Simulation summary

According to r2SCAN+rVV10, C5H13Cl3N2Zn (P2_1) has a CBM effective mass of 1.20 m_e.